DFT results

* NiSi(010) (bare, space group Pnma, shortest axis b), reaction Hf(NMe2)4 → C8H23HfN4* + H* (by C-H scission; Hf(NMe2)4 = tetrakis(dimethylamido)hafnium) at a full inhibitor layer of aniline (bound by aniline → C6H6N* + H*; 2.7 per nm²), at a gas pressure of 10 Pa, in a 1.13 nm² simulation cell: transition-state theory on rev-vdW-DF2//r2SCAN+rVV10 (remark: not checked against measurements; the slab has a lower form; with estimated vibrations) log10 of the rate constant from the adsorbed state in s⁻¹ at 250 °C -7.0
* bare Ru(0001) slab, reaction Ru(tmm)(CO)3 → Ru(tmm)(CO)2* + CO* (Ru(tmm)(CO)3 = tricarbonyl(trimethylenemethane)ruthenium) at a full inhibitor layer of benzoic acid (bound by PhCOOH → C7H5O2* + ½ H2; 1.9 per nm²), less one molecule per cell,, slab cell with a surface area of 1.57 nm²: optB88-vdW//r2SCAN+rVV10 (remark: not checked against measurements; from a constrained structure, not a true saddle) transition-state energy relative to the separated reactants -3.13 eV, energy barrier with respect to the adsorbed state 0.07 eV, ΔETS, inhibited minus uninhibited surface, each at its best site 0.02 eV
* a-Si3N4 surface bearing 4.3 NH2 groups and 4.3 NH groups per nm², reaction CCTBA → Co2(CO)5(C6H10)* + CO (CCTBA = dicobalt hexacarbonyl tert-butylacetylene), slab cell with a surface area of 1.16 nm²: rev-vdW-DF2//r2SCAN+rVV10 (remark: r2SCAN+rVV10 missed its lab check on barriers; a lower, reacted state exists; its edge-sharing tetrahedra may be unusually reactive; one patch of a glass that a learned potential made; the adsorbed and transition states count from slightly different forms of the surface; the reference surface relaxed to a lower form; the slab has a lower form) energy barrier with respect to the adsorbed state 1.37 eV
* TiN(111) fully covered by NH groups sitting where the next N atoms would be, reaction N-H* + MoOCl4 → N-MoOCl3* + HCl, at a gas pressure of 10 Pa, in a 0.93 nm² simulation cell: transition-state theory on rev-vdW-DF2//r2SCAN+rVV10 (remark: this method missed its lab check on sticking probabilities; crowded by its periodic images; its electronic state is in doubt; the adsorbed molecule is an ion; the path was followed in a higher electronic state; the saddle may be that of another motion) log10 of the net rate per site in s⁻¹ at 150 °C, ignoring competing reactions -11.1, log10 of the net rate per site in s⁻¹ at 250 °C, ignoring competing reactions -6.3, log10 of the net rate per site in s⁻¹ at 350 °C, ignoring competing reactions -3.0, log10 of the net rate per site in s⁻¹ at 450 °C, ignoring competing reactions -0.6
* amorphous MoO3 with 4.1 OH per nm² (a model of molybdenum's native oxide), carrying the product of O-H* + Mo(NMe2)4 → O-Mo(NMe2)3* + HNMe2, reaction Mo(NMe2)3* + H2 → MoH(NMe2)2* + HNMe2, at a gas pressure of 10 Pa, in a 1.46 nm² simulation cell: transition-state theory on optB88-vdW//r2SCAN+rVV10 (remark: not checked against measurements; a spin crossing wasn't calculated; includes a rearrangement of the surface; its electronic state is in doubt; one patch of a glass that a learned potential made; the precursor's own reaction is doubtful) activation energy for reaction out of the adsorbed state from the Arrhenius equation at 250 °C 1.01 eV, log10 of the rate constant from the adsorbed state in s⁻¹ at 250 °C 2.6
* Si(100)-(2×1), with one NH2 and one H on each dimer, and every NH2 on the same side of the row, reaction Si-H* + Ru(EtCp)2 → Si-Ru(EtCp)* + EtCpH (Ru(EtCp)2 = bis(ethylcyclopentadienyl)ruthenium) at a full inhibitor layer of butanethiol (bound by BuSH + NH2* → C4H9S* + NH3; 3.4 per nm²), 1.18 nm² cell, gas at 10 Pa: transition-state theory on optB88-vdW//r2SCAN+rVV10 (remark: not checked against measurements; with estimated vibrations) activation energy for reaction out of the adsorbed state from the Arrhenius equation at 250 °C 2.35 eV, log10 of the rate constant from the adsorbed state in s⁻¹ at 250 °C -11.5, log10 of the reverse rate constant in s⁻¹ at 250 °C 11.4, log10 of the reaction probability per surface collision at 250 °C -22.2
* amorphous HfO2 with 6.7 OH per nm², HfCl4 adsorbed on a full inhibitor layer of butyltrihydroxysilane (bound by Si(nBu)(OH)3 + OH* → SiC4H11O3* + H2O; 4.2 per nm²), 1.19 nm² cell: transition-state theory on rev-vdW-DF2//r2SCAN+rVV10 (remark: not checked against measurements; one patch of a glass that a learned potential made; the reference layer relaxed to a lower form; with estimated vibrations) log10(k_des/s⁻¹) for molecular desorption at 150 °C 12.4
* bare W(110), reaction HfCp(NMe2)3 → Hf(C5H5)(NMe2)2* + NMe2* (HfCp(NMe2)3 = (cyclopentadienyl)tris(dimethylamido)hafnium) at a full inhibitor layer of (dimethylamino)dimethyl(octyl)silane (bound by SiMe2(nOct)(NMe2) → SiC11H26N* + CH3*; 1.3 per nm²), 1.48 nm² cell: r2SCAN+rVV10 (remark: not checked against measurements; an unconfirmed saddle; the inhibitors move aside, over an unknown barrier) transition-state energy relative to the separated reactants 0.92 eV, energy barrier with respect to the adsorbed state 1.87 eV, ΔETS, inhibited minus uninhibited surface, each at its best site 3.89 eV
* amorphous SiO2 with 4.1 OH per nm², Co(CO)3(NO) adsorbed on a full inhibitor layer of (dimethylamino)trimethylsilane (bound by SiMe3(NMe2) + H* → SiC3H9* + C2H7N; 2.8 per nm²), less one molecule per cell,, 1.45 nm² cell: ωB97M-V//r2SCAN+rVV10 (remark: not checked against measurements; its electronic state is in doubt; one patch of a glass that a learned potential made; the slab has a lower form) adsorption energy for molecular (undissociated) adsorption, negative if favourable -0.62 eV
* a-InGaZnO4 slab with 6.9 surface OH per nm², reaction O-H* + MoF6 → O-MoF5* + HF (with that O pulled off the surface in the product's settled form), at a gas pressure of 10 Pa, in a 1.16 nm² simulation cell: transition-state theory on ωB97M-V//r2SCAN+rVV10 (remark: r2SCAN+rVV10 missed its lab check on sticking probabilities; a lower, reacted state exists; includes a rearrangement of the surface; one patch of a glass that a learned potential made; other bonds change too; the slab has a lower form; with estimated vibrations) log10 of the net rate per site in s⁻¹ at 150 °C, ignoring competing reactions 0.3, log10 of the net rate per site in s⁻¹ at 250 °C, ignoring competing reactions 3.0, log10 of the net rate per site in s⁻¹ at 350 °C, ignoring competing reactions 4.0, log10 of the net rate per site in s⁻¹ at 450 °C, ignoring competing reactions 4.1
* bare Cu(111) slab, AlCl3 adsorbed on a full inhibitor layer of aniline (bound by aniline → C6H6N* + ½ H2; 5.4 per nm²), slab cell with a surface area of 1.48 nm²: r2SCAN+rVV10 (remark: not checked against measurements) adsorption energy for molecular (undissociated) adsorption, negative if favourable -0.83 eV
* Si0.5Ge0.5(100)-(2×1), with one H on each dimer atom versus amorphous SiO2 with 4.1 OH per nm², initial uptake of (cyclopentadienyl)tris(dimethylamido)hafnium with no inhibitor, precursor at 10 Pa: transition-state theory on r2SCAN+rVV10 (no better than guessing on published processes) (remark: this method missed its lab check on sticking probabilities; first steps on ideal surfaces, not a film's selectivity; one patch of a glass that a learned potential made; the slab has a lower form; this approach missed its lab check on selectivity) log10 of the uptake rate on H-terminated SiGe over that on SiO2 at 150 °C -2.7, log10 of the uptake rate on H-terminated SiGe over that on SiO2 at 250 °C -3.5, log10 of the uptake rate on H-terminated SiGe over that on SiO2 at 350 °C -3.9
* Cu2O(100) with 5.6 bridging OH per nm² (a model of copper's native oxide), carrying the product of O-H* + CoCp2 → O-Co(C5H5)* + CpH, reaction Co(C5H5)* + H2 → CoH* + CpH, at a gas pressure of 10 Pa, in a 1.43 nm² simulation cell: transition-state theory on optB88-vdW//r2SCAN+rVV10 (remark: not checked against measurements; a spin crossing wasn't calculated; the precursor's own reaction is doubtful) log10 of the reverse rate constant in s⁻¹ at 250 °C 8.6, log10 of the reaction probability per surface collision at 250 °C -14.8
* disordered RuO2 on Ru(0001) with an OH density of 3.8 nm⁻² (ruthenium native-oxide model), reaction Ru(chd)(CO)3 → Ru(chd)(CO)2* + CO (Ru(chd)(CO)3 = tricarbonyl(1,3-cyclohexadiene)ruthenium), at a gas pressure of 10 Pa, in a 1.57 nm² simulation cell: transition-state theory on r2SCAN+rVV10 (remark: this method missed its lab check on sticking probabilities; a lower, reacted state exists; a structure isn't fully relaxed; one patch of a glass that a learned potential made; other bonds change too; with estimated vibrations) log10 of the net rate per site in s⁻¹ at 150 °C, ignoring competing reactions -3.7, log10 of the net rate per site in s⁻¹ at 250 °C, ignoring competing reactions -0.7, log10 of the net rate per site in s⁻¹ at 350 °C, ignoring competing reactions 0.6, log10 of the net rate per site in s⁻¹ at 450 °C, ignoring competing reactions 0.3
* bare Mo(110), Mo(CO)6 adsorbed on a full inhibitor layer of (dimethylamino)dimethyl(octyl)silane (bound by SiMe2(nOct)(NMe2) → SiC12H28N* + ½ H2; 2.6 per nm²), 1.54 nm² cell: transition-state theory on r2SCAN+rVV10 (remark: not checked against measurements; with estimated vibrations) Arrhenius Ea for molecular desorption at 250 °C 0.43 eV, log10(k_des/s⁻¹) for molecular desorption at 150 °C 11.2, log10(k_des/s⁻¹) for molecular desorption at 350 °C 12.9
* a-Al2O3 slab with 7.2 surface OH per nm², reaction O-H* + MoCl5 → O-MoCl4* + HCl at a full inhibitor layer of phenylphosphonic acid (bound by PhPO3H2 + OH* → PC6H6O3* + H2O; 3.6 per nm²), at a gas pressure of 10 Pa, in a 1.11 nm² simulation cell: transition-state theory on optB88-vdW//r2SCAN+rVV10 (remark: not checked against measurements; a higher saddle may lie on the way; one patch of a glass that a learned potential made; the slab has a lower form; with estimated vibrations) log10 of the rate constant from the adsorbed state in s⁻¹ at 400 °C -17.4
* hydroxylated monoclinic ZrO2(-111), with 4.5 bridging OH per nm², carrying the product of O-H* + Ru(dmpd)2 → O-Ru(dmpd)* + Hdmpd, reaction Ru(dmpd)* + H2 → RuH* + Hdmpd, slab cell with a surface area of 1.33 nm²: HSE06-D3(BJ)//r2SCAN+rVV10 (remark: not checked against measurements; the precursor's own reaction is doubtful) transition-state energy relative to the separated reactants 0.44 eV, final-state energy with products adsorbed, relative to reactants at infinite separation 0.05 eV, E(separated products) − E(separated reactants), with the surface annealed 3.04 eV
* bare CoSi2(111), ending in a Si-Co-Si trilayer, reaction [C4H9S]* + HfCl4 → Cl* + [C4H9S]HfCl3 at a full inhibitor layer of butanethiol (bound by BuSH → C4H9S* + H*; 3.6 per nm²), less one molecule per cell,, 1.10 nm² cell, gas at 10 Pa: transition-state theory on optB88-vdW//r2SCAN+rVV10 (remark: not checked against measurements; with estimated vibrations) log10 of the net rate per site in s⁻¹ at 150 °C, ignoring competing reactions -7.0, log10 of the net rate per site in s⁻¹ at 250 °C, ignoring competing reactions -4.5, log10 of the net rate per site in s⁻¹ at 350 °C, ignoring competing reactions -2.8
* 4H-SiC(0001):H (one Si–H bond per topmost Si), MoF6 adsorbed, at a gas pressure of 10 Pa, in a 0.98 nm² simulation cell: transition-state theory on optB88-vdW//r2SCAN+rVV10 (remark: not checked against measurements; an electron probably moves on adsorption; on the hexagonally stacked one of this polytype's two terraces) base-10 logarithm of the equilibrium fractional coverage of the intact adsorbate at 250 °C, without reactions -9.1
* wurtzite CoO(0001) with 5.7 bridging OH per nm² (a model of cobalt's native oxide), reaction Ru(tmm)(CO)3 → C7H5O3Ru* + H* (by C-H scission, and then H2O leaves to the gas; Ru(tmm)(CO)3 = tricarbonyl(trimethylenemethane)ruthenium) at a full inhibitor layer of 3-hexyne (bound by hexyne + H* → C6H11*; 2.8 per nm²), less one molecule per cell,, 1.40 nm² cell, gas at 10 Pa: transition-state theory on HSE06-D3(BJ)//r2SCAN+rVV10 (remark: not checked against measurements; from a constrained structure, not a true saddle; the highest top is that of the by-product's leaving; the true top may be higher; with estimated vibrations) log10 of the rate constant from the adsorbed state in s⁻¹ at 250 °C -6.5
* bare Pt(111) slab, reaction HfCp(NMe2)3 → C11H22HfN3* + H* (by C-H scission; HfCp(NMe2)3 = (cyclopentadienyl)tris(dimethylamido)hafnium), slab cell with a surface area of 1.07 nm²: r2SCAN+rVV10 (remark: this method missed its lab check on barriers; its electronic state is in doubt) energy barrier with respect to the adsorbed state 0.80 eV, transition-state energy relative to the separated reactants -2.54 eV
* distorted cubic TaN(100), bare, reaction MoO2Cl2 → MoO2Cl* + Cl* at a full inhibitor layer of aniline (bound by aniline → C6H6N* + ½ H2; 3.9 per nm²), less one molecule per cell,, slab cell with a surface area of 1.54 nm²: rev-vdW-DF2//r2SCAN+rVV10 (remark: not checked against measurements; its electronic state is in doubt; the ideal slab's distortion is peculiar to this cell) final-state energy with products adsorbed, relative to reactants at infinite separation -5.90 eV
* bare β-Mo2N(001), reaction MoO2Cl2 → MoO2Cl* + Cl*, at a gas pressure of 10 Pa, in a 1.44 nm² simulation cell: transition-state theory on r2SCAN+rVV10 (remark: this method missed its lab check on sticking probabilities; its electronic state is in doubt; r2SCAN+rVV10's magnetism here may be an artefact; the product can fall back, so it assumes a further step that takes 1 s; the slab has a lower form) log10 of the net rate per site in s⁻¹ at 150 °C, ignoring competing reactions -3.4, log10 of the net rate per site in s⁻¹ at 250 °C, ignoring competing reactions -2.6, log10 of the net rate per site in s⁻¹ at 350 °C, ignoring competing reactions -2.1, log10 of the net rate per site in s⁻¹ at 450 °C, ignoring competing reactions -1.7
* amorphous WO3 with 4.1 OH per nm² (a model of tungsten's native oxide), carrying the product of O-H* + RuCpEt(CO)2 → O-Ru(C5H5)(CO)2* + C2H6, reaction Ru(C5H5)(CO)2* + H2 → RuH(C5H5)(CO)2* + H* (with that H on an atom that held the fragment, and then RuC7H6O2 leaves to the gas), 1.46 nm² cell, gas at 10 Pa: transition-state theory on r2SCAN+rVV10 (remark: not checked against measurements; an upper limit; one patch of a glass that a learned potential made; the precursor's own reaction is doubtful) log10 of the net rate per site in s⁻¹ at 150 °C, ignoring competing reactions -9.6, log10 of the net rate per site in s⁻¹ at 250 °C, ignoring competing reactions -7.0, log10 of the net rate per site in s⁻¹ at 350 °C, ignoring competing reactions -5.3, log10 of the net rate per site in s⁻¹ at 450 °C, ignoring competing reactions -4.0
* bare Co(0001) slab, reaction Ru(acac)3 → C15H20O6Ru* + H* (by C-H scission; Ru(acac)3 = tris(acetylacetonato)ruthenium), at a gas pressure of 10 Pa, in a 1.47 nm² simulation cell: transition-state theory on optB88-vdW//r2SCAN+rVV10 (remark: r2SCAN+rVV10 missed its lab check on sticking probabilities; a higher saddle may lie on the way; crowded by its periodic images; the adsorbed molecule has a nearly broken bond; with estimated vibrations) activation energy for reaction out of the adsorbed state from the Arrhenius equation at 250 °C 1.02 eV, log10 of the rate constant from the adsorbed state in s⁻¹ at 250 °C 1.8
* La2O3(0001) (hexagonal, hydroxylated, 10.0 OH/nm²), reaction O-H* + Hf(NMe2)4 → O-Hf(NMe2)3* + HNMe2 (Hf(NMe2)4 = tetrakis(dimethylamido)hafnium) at a full inhibitor layer of butanethiol (bound by BuSH + OH* → C4H9S* + H2O; 5.8 per nm²), at a gas pressure of 10 Pa, in a 1.20 nm² simulation cell: transition-state theory on HSE06-D3(BJ)//r2SCAN+rVV10 (remark: not checked against measurements; from a constrained structure, not a true saddle; the final products' energy is unknown; the slab has a lower form; the surface has many forms, and lower ones may exist; with estimated vibrations) log10 of the net rate per site in s⁻¹ at 150 °C, ignoring competing reactions -125.1, log10 of the net rate per site in s⁻¹ at 250 °C, ignoring competing reactions -102.8, log10 of the net rate per site in s⁻¹ at 350 °C, ignoring competing reactions -87.6
* bare Rh(111) slab, tetrakis(dimethylamido)hafnium adsorbed on a full inhibitor layer of aniline (bound by aniline → C6H6N* + ½ H2; 3.0 per nm²), at a gas pressure of 10 Pa, in a 0.99 nm² simulation cell: transition-state theory on rev-vdW-DF2//r2SCAN+rVV10 (remark: not checked against measurements; its electronic state is in doubt; r2SCAN+rVV10's magnetism here may be an artefact; with estimated vibrations) base-10 logarithm of the equilibrium fractional coverage of the intact adsorbate at 250 °C, without reactions -6.9
* amorphous Ta2O5 (4.7 OH per nm²) after chemisorption of (ethylcyclopentadienyl)(dimethylpentadienyl)ruthenium as O-Ru(EtCp)* at O-H* sites with release of Hdmpd, reaction Ru(EtCp)* + H2 → RuH(EtCp)* + H* (with that H on an atom that held the fragment), at a gas pressure of 10 Pa, in a 1.27 nm² simulation cell: transition-state theory on ωB97M-V//r2SCAN+rVV10 (remark: not checked against measurements; one patch of a glass that a learned potential made; the precursor's own reaction is doubtful; the slab has a lower form) log10 of the reverse rate constant in s⁻¹ at 250 °C 7.8
* bare WC(0001), ending in W versus amorphous SiO2 with 4.1 OH per nm², initial uptake of tetrakis(ethylmethylamido)hafnium with no inhibitor, p_precursor = 10 Pa: transition-state theory on r2SCAN+rVV10 (no better than guessing on published processes) (remark: this method missed its lab check on sticking probabilities; first steps on ideal surfaces, not a film's selectivity; one patch of a glass that a learned potential made; the slab has a lower form; this approach missed its lab check on selectivity; uptake on SiO2 may be too high; uptake on WC(0001) may be too high) log₁₀ of the uptake selectivity ratio, WC(0001) over SiO2, at 150 °C 0.0, log₁₀ of the uptake selectivity ratio, WC(0001) over SiO2, at 250 °C 0.0, log₁₀ of the uptake selectivity ratio, WC(0001) over SiO2, at 350 °C 0.0